Calculated properties

| Crystal | Symmetry | System | Method | Remark | Result |
|---|---|---|---|---|---|
| BaZrO3 (perovskite, 8 f.u.) with 1 Ga-for-Zr and 1 Nb-for-Zr substitutions | - | lowest-energy configuration in the search, zero-stress geometry, symmetry C2/m | HSE06 on r²SCAN+rVV10 geometries | not checked against measurements; its symmetry isn't settled | calculated band gap E_g 4.06 eV |
| amorphous In-Ga-Zn oxide (In:Ga:Zn = 3:1:1) | - | O atom (bonded to 1 In, 1 Ga and 2 Zn; 3.56 Å from the defect) at interstitial H (charge -1; as H on metal; nearest metals Zn at 1.6 Å, In at 2.3 Å, In at 2.6 Å, Zn at 3.7 Å and Ga at 3.7 Å) | HSE06 on r²SCAN geometries | such values missed their lab check; a learned potential made the glass; usually not the lowest form at this charge; includes a lasting rearrangement of the glass | C_Q (e²qQ/h) of ¹⁷O -3.00 MHz |
| reaction Ir(CH2CH)(C2H4)(acac)* → Ir(C2H4)(acac)* + CH2CH* on Ir(100) | - | acac: acetylacetonate | r²SCAN+rVV10//rev-vdW-DF2 | this method puts whole depositions too far uphill | ΔE_rxn (species adsorbed separately) -0.49 eV |
| gas-phase ligand-exchange reaction CoCl2 + SiH(CH3)3 → CoHCl + SiCl(CH3)3 | - | - | ωB97X-D3(BJ) | - | length of the new cobalt–hydrogen bond in the first reaction product 1.57 Å; Mayer bond index for the Co-H bond formed in the first product 0.96; Co Hirshfeld charge (first product) 0.47 e; Si-Cl bond length in the second product (bond formed by the reaction) 2.08 Å; Mayer's bond order for the new silicon-chlorine bond in the second-listed product 1.09; q(Si) (Hirshfeld, second product) 0.39 e |
| the gas-phase protolysis Ir(acac)(cod) + H2O2 → Ir(OOH)(cod) + Hacac | - | Hacac: acetylacetone (enol), acac: acetylacetonate, cod: 1,5-cyclooctadiene | transition-state theory with Eckart tunneling on ωB97M-V//ωB97X-D3(BJ) | this method missed its lab check on rates; in ωB97M-V at 300 °C it's limited by the products' separation, so only an upper bound; a species has a lower, rearranged form; a species is a high-lying singlet, not what would really form | log₁₀ reaction probability per collision (100 °C, high-pressure limit) -14.4; log₁₀ reaction probability per collision (200 °C, high-pressure limit) -11.1; log₁₀ reaction probability per collision (300 °C, high-pressure limit) -9.2; log₁₀ reaction probability per collision (400 °C, high-pressure limit) -8.4 |
| additional C atom in a-Ti42Si8N50 | - | average over structural realizations, tunnelling omitted | RPBE + harmonic transition-state theory on rescaled r²SCAN geometries and vibrations | not checked against measurements; the glass itself settled at a saddle, which makes this unsure; a most stable site has a host atom moved to another place, and a lower one may have been missed; for H in metallic glasses such barriers are mostly above the measured ones; a learned potential made the glass; may be off by several orders of magnitude | log10 of the diffusion coefficient in m²/s at 25 °C -62.8; log10 of the diffusion coefficient in m²/s at 100 °C -51.5; log10 of the diffusion coefficient in m²/s at 400 °C -31.4 |
| aminated m-HfO2(001) (3.8 bridging NH2, 3.8 bridging OH per nm²) with adsorbed N2O | - | molecular adsorption, coverage 0.95 nm⁻² | r²SCAN+rVV10 | the surface is metastable, as it has a lower form | shortest O-Hf bond length between adsorbate and surface 2.78 Å; shortest donor-H-to-acceptor distance in N-H···N hydrogen bonds from the surface 2.40 Å; largest adsorption-induced change in N-O bond length 0.005 Å; largest N-N bond length change upon adsorption -0.004 Å |
| unterminated rutile TiO2(110) | - | recoil ejection of Ti from the surface, primary knock-on atom Ti, 1.44 Å deeper than the outermost atom, 5 Ti–O bonds to the slab, directed along the normal toward vacuum, 1.15 nm² cell, 0 K | r²SCAN+rVV10 on r²SCAN geometries | not checked against measurements; the free atom's calculated spin isn't the real one's | rigid dissociation energy for loss of neutral Ti (no atoms relaxed) 21.15 eV |
| amorphous Ga-Zn oxide (Ga:Zn = 1:1) | - | Zn atom (neighbours O at 1.97, 2.05, 2.17 and 2.49 Å; H at 1.63 Å; nearest metal Ga at 2.90 Å; 1.63 Å from the defect) at an O vacancy with one H 2.5 Å away (charge -1; as H on metal; the missing O was bonded to 1 Ga and 2 Zn; the metals nearest to the vacant site are Ga at 1.6 Å, Zn at 1.7 Å, Zn at 2.2 Å, Ga at 2.9 Å and Ga at 3.3 Å) | HSE06 on r²SCAN geometries | such values missed their lab check; a learned potential made the glass; metals trap two of the electrons | nuclear quadrupole coupling constant C_Q of ⁶⁷Zn -26.8 MHz; asymmetry η_Q of the quadrupole coupling tensor 0.63 |
| CH3CH(CH3)OH on Ru(0001) precovered with C7H11 (2,4-dimethylpentadienyl) at 1.3 per nm² | - | 1.59 nm² cell, dmpd: 2,4-dimethylpentadienyl | RPBE//rev-vdW-DF2 | the same calculation in rev-vdW-DF2 missed its lab check on clean surfaces; the clean surface's cell may differ in width | adsorption energy difference from the bare surface (positive if weaker) 0.18 eV |
| bare tetragonal SrTiO3(001), SrO-ended | - | ordered monolayer of the amine C12H27N (R-NH2 → RNH2*, R = dodecyl), 3.3 molecules per nm², 1 per cell | rev-vdW-DF2 | this kind of calculation missed its lab check; such tilts were far too large | off-normal tilt of the molecular chains 55 deg |
| added Mg atom in a-SiCN:H (H content 21 at.%) | - | charge state 0, ground-state site in each structural model, averaged over models | DD-PBE0 on r²SCAN geometries | not checked against measurements; the glass is a bond-switching model; the guest binds to a flaw of the glass in some cells; the glass settled further in some cells | solution energy relative to a free Mg atom -2.61 eV |
| chlorinated α-Al2O3(0001) (5.1 nm⁻² terminal Cl, 5.1 nm⁻² μ-OH) | - | reaction O-H* + ZrCp(NMe2)3 → O-Zr(C5H5)(NMe2)2* + HNMe2 (first ligand exchange), 1.37 nm² surface cell | rev-vdW-DF2//r²SCAN+rVV10 | not checked against measurements | E_rxn with the gaseous product still adsorbed, relative to the separated reactants 1.43 eV |
| Pt(acac)2-based thermal ALD of platinum on platinum (111) with (CH3)3CNH2 as the reactant gas | - | doses: 10 Pa for 2 s then 100 Pa for 10 s, with 5 s purges, acac: acetylacetonate | a mean-field microkinetic model on optB88-vdW//rev-vdW-DF2 (worse than guessing on published processes) | this model missed its lab check; the model has no sink for the precursor's carbon, so any that stays limits growth; no growth of Pt, with solid C favoured; that may be false, as this functional puts deposition too far uphill; not yet steady | net GPC (Pt, 400 °C) 0.015 atoms/nm² |
| rutile GeO2 | P42/mnm | Ga on Ge's site next to a vacancy of O, charge 0, spin 1/2, about Cs symmetry, nucleus: O with 3 Ge at 1.86 to 1.91 Å, 1.91 Å from the atom with the most spin | DD-PBE0 on HSE06 geometries | this charge is never the stable one | ¹⁷O isotropic hyperfine coupling constant -52.7 MHz; electron–nuclear dipolar coupling constant T for ¹⁷O (A∥ = A_iso + 2T) -7.95 MHz; oxygen-17 quadrupole coupling constant (QCC) 8.03 MHz; net spin within the atom's Voronoi cell 0.051 electrons |
| product complex (PC) for MoH(O)2I + H2 → MoH2(O)2 + HI (protolysis, gas phase) | - | spin multiplicity 1 | PBE0-D3(BJ)//ωB97X-D3(BJ) | not checked against measurements | H − H(separated reactants) at 298 K 88.5 kJ mol⁻¹ |
| bare Al(111) | - | ordered monolayer of the phosphonic acid C11H23O3P (R-PO(OH)2 → RPO3H* + ½ H2, R = undec-10-enyl), 3.63 molecules per nm², 1 per cell | r²SCAN+rVV10 on rev-vdW-DF2 geometries | not checked against measurements; a thicker slab binds a little more weakly | energy change per molecule on reaction of the gas with the uncoated surface (negative if energy is released) -3.34 eV |
| cubic Y2O3 | Ia-3 | Sb on Y's site, on the Y site with 6 O neighbours at a mean 2.28 Å, net spin 0 μB at charge 0 and 1 μB at charge -1, in a metastable form at charge 0 | DD-r²SCAN | one charge is never the lowest (negative U); such values missed their lab check | vertical optical transition energy for electron ionization at q = -1 3.63 eV |
| orthorhombic titanium disilicide | Fddd | Cd impurity, chemical-potential range limited by precipitation of the pure elements or by vacancies forming spontaneously, without other compounds as competing phases | RPBE on r²SCAN geometries | the same calculation in r2SCAN missed its lab check | equilibrium activation energy Q for diffusion via Si vacancies in the Ti-rich limit, measured from its lowest-energy site 2.02 eV; equilibrium activation energy Q for diffusion via Si vacancies in the Si-rich limit, measured from its lowest-energy site 2.79 eV |
| hexagonal molybdenum(IV) telluride | P63/mmc | (0001) facet, 2H polytype, slab of 28.4 Å relaxed in 1×1, cut where the atomic planes are 3.52 Å apart, symmetric Te termination | r²SCAN+rVV10 | on a k-mesh that may miss the band edges | calculated slab E_g (incl. surface states) 1.03 eV |
| β-carborundum | - | copper atom occupying a silicon lattice site, 3C polytype, charge +1, spin 1, about C3v symmetry, nucleus: Si with 4 C at 1.87 to 1.90 Å, 3.13 Å from the atom with the most spin, mean of 3 alike | HSE06 hybrid DFT | the isotropic part lacks core polarization | Si-29 contact hyperfine constant -2.97 MHz; ²⁹Si anisotropic HFCC A_aniso (A∥ = A_iso + 2A_aniso) -0.44 MHz |
| ZrO2(-111) (monoclinic, hydroxylated, bridging OH at 4.5 nm⁻²) | - | Hf atom (in C6H17HfN2O; bonded to 2 N and O, and to 2 O of the surface) of the adsorbed product of the step O-Hf(NEtMe)3* + H2O → O-Hf(NEtMe)2(OH)* + HNEtMe (earlier: Hf(NEtMe)4 binds at O-H and loses NEtMe as HNEtMe), coverage 0.75 × 10¹⁴ cm⁻² | r²SCAN ΔSCF on r²SCAN+rVV10 geometries | not checked against measurements; the product may have lower forms; less sure for a transition metal in a compound | Hf 4f7/2 binding energy shift relative to Hf bonded to 4 N in gas-phase Hf(NEtMe)4 0.19 eV; initial-state effect on the Hf 4f7/2 BE shift, referenced to Hf with 4 N neighbours in gas-phase tetrakis(ethylmethylamido)hafnium 0.91 eV; core-hole screening contribution to the Hf 4f7/2 BE shift, referenced to Hf bonded to 4 N in gaseous tetrakis(ethylmethylamino)hafnium -0.72 eV |
| interstitial Ti in amorphous Al2O3 | - | ensemble mean over amorphous models, lowest-energy site in each | r²SCAN+rVV10 on r²SCAN geometries | not checked against measurements; a learned potential made the glass; charge or spin leaves the guest in some cells | transition level ε(1+/2+) measured from the VBM 3.37 eV; transition level ε(0/1+) measured from the VBM 3.93 eV |
| amorphous In-Ga-Zn-O (In:Ga:Zn = 1:3:6) | - | O atom (bonded to 4 Zn at 1.93 to 2.00 Å), undefected host, quenched structure no. 6 | HSE06 on r²SCAN geometries | such values missed their lab check; a learned potential made the glass | C_Q (e²qQ/h) of ¹⁷O -2.74 MHz |